Crystal	Space group	System	Method	Result
NiPtSi2	P21/m	(11-1) surface plane, sites: 2	RPA, on RPBE's structures	adsorption energy ΔE_ads of H at the random-phase approximation (RPA) level -0.43 eV
Li2Pd2Zn	I4/mmm	(001) surface plane, sites: 2	RPA, on RPBE's structures	adsorption energy ΔE_ads of H at the random-phase approximation (RPA) level -0.37 eV; CO adsorption energy E_ads calculated within the random-phase approximation (RPA) -0.15 eV; adsorption energy difference (H minus CO) in the random phase approximation -0.23 eV
Al2CuRh	Fm-3m	(110) surface plane, sites: 1	RPA, on RPBE's structures	adsorption energy ΔE_ads of H at the random-phase approximation (RPA) level -0.06 eV
PtCuZn2	I4/mmm	(114) surface	RPA, on RPBE's structures	adsorption energy ΔE_ads of H at the random-phase approximation (RPA) level -0.35 eV